Calculated properties

La-Co-Pd compound La6Co2Pd (P-31m, trigonal), P-31m configuration, 67% heteroatomic pairs by DFT-PBEsol -> density of states within about 0.4 eV of the Fermi level 1.096 states/eV per atom
Zn-Pr-Bi compound Zn3PrBi2 (P-3m1, trigonal) by SOGGA -> density of states within about 0.2 eV of the Fermi level 1.583 states/eV per atom, spin polarisation near the Fermi level 78.86 %, largest spin moment on one atom 2.102 μB
V4N3 (I4/mmm) by BLYP -> density of states within about 0.2 eV of the Fermi level 0.627 states/eV per atom
Ba2ZnS3 (barium zinc sulfide) (Pnma, orthorhombic) by DFT-HSE06 -> longest distance from S to its first shell of neighbours 2.457 Å
W-Ir-Ni compound WIrNi4 (F-43m, cubic), -0.5% isotropic strain within the (001) plane by LAK -> density of states within about 0.2 eV of the Fermi level 1.020 states/eV per atom
KTlMnSnI6 (R3) by PBEsol+SOC -> net magnetic moment 0.50 μB per atom
Ni2CuAuS8 (C2/m) by r2SCAN+rVV10 -> mean distance from the S site to its 3 nearest neighbours 2.262 Å
Pt-Pd compound Pt3Pd4 (R3, rhombohedral) by PET-OMat-S (machine-learned potential) -> formation energy -0.04 eV per atom